When the Va<sub>N</sub>–Y<sub>Al</sub> complex in wurtzite AlN (P6<sub>3</sub>mc) (charge 0, spin 1/2, about Cs symmetry, nucleus: Al with 3 N at 1.87 to 1.92 Å, 2.93 Å from the atom with the most spin) is calculated with HSE06 hybrid DFT, the quadrupole coupling constant C<sub>Q</sub>(²⁷Al) is 7.78 MHz, the η<sub>Q</sub> is 0.21, the integrated spin magnetization in the atom's Voronoi volume is 0.244 electrons, the s contribution to the site's PAW-sphere spin magnetisation is 0.030 electrons, the spin-up minus spin-down p occupation in the atom's PAW sphere is 0.059 electrons and the N<sub>d</sub>↑ − N<sub>d</sub>↓ in the atom's PAW sphere is 0.007 electrons. When C on Al's site next to F on O's site in alpha-Al2O3 (R-3c) (charge +1, spin 1/2, about C1 symmetry, nucleus: Al with 6 O at 1.76 to 2.17 Å, 3.14 Å from the atom with the most spin) is calculated with DD-PBE0 on HSE06 geometries, the quadrupole coupling constant C<sub>Q</sub>(²⁷Al) is 7.57 MHz and the integrated spin magnetization in the atom's Voronoi volume is 0.006 electrons.